First-principles data

Formula, System, Functional, Remark, ¹⁷O C_Q [MHz]
InGaZnO4 (amorphous), "O atom (bonded to 1 Ga and 2 Zn; 3.58 Å from the defect) at interstitial H (charge +1; as a hydroxyl; nearest metals Zn at 2.3 Å, Zn at 2.5 Å, In at 2.5 Å, In at 2.6 Å and In at 2.8 Å)", LAK on r2SCAN geometries, such values missed their lab check; a learned potential made the glass, 4.22